| Compound | Symmetry | Functional | Result |
|---|---|---|---|
| tetragonal ZnNiHoSi2 | I-4m2 | r²SCAN | crystallographic density Dx 7.41 g/cm3; formation energy with respect to competing phases 27 meV per atom; density of states at the Fermi level 0.21 per eV per atom |
| orthorhombic ordered ScTa0.25Nb0.75O4 | Pmm2 | r²SCAN, of the electrons alone, at long wavelengths | optical anisotropy Δn 0.075; refr. index 2.256 |
| ScZrCoNiAs2 | R3m | r²SCAN | bulk elastic modulus 144 GPa |
| (01-12) rhombohedral Pd3MgCa2 surface | R-3m | r²SCAN | surface formation energy 0.96 J/m^2 |
| rhombohedral RuSn3In3Si2AsO8 | R3m | r²SCANh | total magnetic moment per atom 0.00 Bohr magnetons per atom |
| (210) cubic AlIr2Sc surface | Fm-3m | GGA-PBEsol | surface formation energy 2.53 J/m^2 |
| (120) orthorhombic ordered Mg0.5Zn0.5O surface | Pmc2_1 | r²SCAN | surface formation energy 1.32 J/m^2 |
| monoclinic GaInSe3 | C2/m | r²SCAN+rVV10 | total magnetic moment per atom 0.00 Bohr magnetons per atom |